a-SiO2 with 4.1 F/nm², reaction MoOCl4 → MoOCl3* + Cl*, 1.45 nm² cell, gas at 10 Pa by transition-state theory on HSE06-D3(BJ)//r2SCAN+rVV10 (remark: r2SCAN+rVV10 missed its lab check on sticking probabilities; one patch of a glass that a learned potential made; the slab has a lower form; with estimated vibrations) -> log10 of the forward rate constant from the adsorbed state (s⁻¹) at 250 °C -15.3
clean, unfunctionalized surface of amorphous HfO2, reaction RuCp2 → Ru(C5H5)* + C5H5* (RuCp2 = bis(cyclopentadienyl)ruthenium), 1.19 nm² cell by r2SCAN+rVV10 (remark: this method missed its lab check on barriers; an approximate top, which may be no true saddle; one patch of a glass that a learned potential made) -> ΔE‡ (from the adsorbed state) 1.76 eV, apparent activation energy relative to the separated reactants 0.55 eV
bare W(110), tetrakis(dimethylamido)hafnium adsorbed on a full inhibitor layer of butylsilane (bound by SiH3(nBu) → SiC4H11* + ½ H2; 4.7 per nm²), less one molecule per cell,, 1.48 nm² cell by r2SCAN+rVV10 (remark: the reference layer relaxed to a lower form) -> smallest adsorbate–inhibitor H–H separation 2.14 Å, vertical distance of the precursor's Hf above the undisturbed layer's highest heavy atom 1.6 Å, q_Bader of the adsorbed molecule 0.01 e
H/O/TiN(111) with a full O layer on the next-layer N sites and an H:O ratio of 1:3, H sitting on O, reaction O-H* + Hf(OtBu)4 → O-Hf(OtBu)3* + tBuOH (Hf(OtBu)4 = tetrakis(tert-butoxo)hafnium), 1.62 nm² cell by RPBE//r2SCAN+rVV10 (remark: not checked against measurements) -> overall energy change of reaction from isolated reactants to isolated products 0.29 eV
clean (0001) surface of ruthenium, reaction Ru(tmm)(CO)3 → C7H5O3Ru* + H* (by C-H scission; Ru(tmm)(CO)3 = tricarbonyl(trimethylenemethane)ruthenium) at a full inhibitor layer of CF3C2H4SH (bound by CF3C2H4SH → C3H4SF3* + ½ H2; 5.7 per nm²), 1.57 nm² cell, gas at 10 Pa by transition-state theory on optB88-vdW//r2SCAN+rVV10 (remark: not checked against measurements; a surface atom is drawn up, over an unknown barrier; from a constrained structure, not a true saddle; the final products' energy is unknown; with estimated vibrations) -> log10 of the net turnover frequency in s⁻¹ at 150 °C, neglecting competing reactions -83.8, log10 of the net turnover frequency in s⁻¹ at 250 °C, neglecting competing reactions -68.0, log10 of the net turnover frequency in s⁻¹ at 350 °C, neglecting competing reactions -57.3
clean (111) surface of copper, reaction Ru(EtCp)(dmpd) → C14H19Ru* + H* (by C-H scission; Ru(EtCp)(dmpd) = (2,4-dimethylpentadienyl)(ethylcyclopentadienyl)ruthenium) at a full inhibitor layer of acetylacetone (enol) (bound by Hacac → C5H7O2* + ½ H2; 2.7 per nm²), less one molecule per cell,, 1.48 nm² cell, gas at 10 Pa by transition-state theory on rev-vdW-DF2//r2SCAN+rVV10 (remark: not checked against measurements; assumes that the H is carried off; the inhibitors move aside, over an unknown barrier; with estimated vibrations) -> log10 of the net turnover frequency in s⁻¹ at 150 °C, neglecting competing reactions -8.6, log10 of the net turnover frequency in s⁻¹ at 250 °C, neglecting competing reactions -7.2, log10 of the net turnover frequency in s⁻¹ at 350 °C, neglecting competing reactions -6.1